DFT results

crystal; symmetry; system; functional; substitutional energy [eV]
LiNbO3-type zinc metastannate; R3c; Pd_Sn, 1/8 substitution; MACE-MPA-0 (machine-learned potential); 4.4